DFT (PBEsol) gives V_O⁰ in rhombohedral TiBaO₃ (R3m) (35 atoms/cell) an average outward displacement of the defect's nearest neighbors of 0.235 Å and a maximum host-atom displacement of 0.327 Å.
LDA+U gives cubic ZrSrO₃ a longitudinal sound speed in the polycrystalline material of 7.502 km/s, a v_t (polycrystal) of 4.248 km/s and a Debye temperature derived from elastic moduli of 586.9 K.
DFT (PBEsol) gives a (112̄0)-oriented surface of NiCoSi₄ (R3̄m) (film 7.5 angstroms in thickness) a N(E) within ~0.2 eV of E_F of 0.382 states/eV per atom.
PET-MAD-S 1.6 (machine-learned potential) gives V_Si⁰ (site 12 of 13) in Ge₃Si₁₃ (Cm) (32-atom host supercell, Ge-rich regime) a formation enthalpy of 3.53 eV.